{"compound": "B4P2AsSb", "space_group": "Cm", "method": "PBE", "remark": "doubtful", "electron effective mass m* [m₀]": 0.31}
{"compound": "TlVCGe", "space_group": "R3m", "method": "PBEsol", "remark": "doubtful", "electron effective mass m* [m₀]": 0.90}
{"compound": "rock-salt BaSe", "method": "PBE", "electron effective mass m* [m₀]": 0.41}
{"compound": "rutile SnO2", "space_group": "P4_2/mnm", "system": "at a pressure of 12 GPa", "method": "LDA", "electron effective mass m* [m₀]": 0.22, "lab value": "SnO2 (P42/mnm) at ambient pressure: electron mass 0.3 m_e (density-of-states)"}
{"compound": "Sr3Hf2ZrO9", "space_group": "P4/mmm", "system": "-1.5% biaxial strain in the (001) plane", "method": "r2SCAN", "electron effective mass m* [m₀]": 0.51}
{"compound": "wurtzite MgTe", "system": "(0001) biaxial strain, ε = +0.5%", "method": "revPBE", "electron effective mass m* [m₀]": 0.18}
{"compound": "Ge2Si3", "space_group": "R3m", "method": "r2SCAN", "electron effective mass m* [m₀]": 0.29}
{"compound": "CsRbSiBrI5", "space_group": "Imm2", "system": "(001) biaxial strain, ε = +1.6%", "method": "GLLB-SC", "electron effective mass m* [m₀]": 0.38}
{"compound": "CuScCl4", "space_group": "P2/m", "method": "PBE+D3(BJ)", "remark": "doubtful", "electron effective mass m* [m₀]": 1.76}
{"compound": "Ag2CO3", "space_group": "C2/m", "method": "RPBE", "electron effective mass m* [m₀]": 0.51}
{"compound": "Cs2BaV4O12", "space_group": "P4/mmm", "method": "r2SCAN", "remark": "doubtful", "electron effective mass m* [m₀]": 2.46}
{"compound": "MgZn5O6", "space_group": "P3m1", "system": "(0001) biaxial strain, ε = +2%", "method": "PBE", "electron effective mass m* [m₀]": 0.17}
{"compound": "SnPbZrTiO6", "space_group": "Imm2", "system": "(001) biaxial strain, ε = -2.4%", "method": "r2SCAN", "remark": "doubtful", "electron effective mass m* [m₀]": 1.17}
{"compound": "moissanite-6H (SiC)", "system": "(0001) biaxial strain, ε = +1.5%", "method": "PBEsol", "electron effective mass m* [m₀]": 0.45, "lab value": "unstrained SiC (6H, P63mc): electron mass 0.69 m_e"}
{"compound": "arsenopyrite (FeAsS)", "system": "(100) biaxial strain, ε = -2%", "method": "PBE", "electron effective mass m* [m₀]": 2.39}
{"compound": "Ga5AlP6", "space_group": "P3m1", "method": "LDA", "electron effective mass m* [m₀]": 0.16}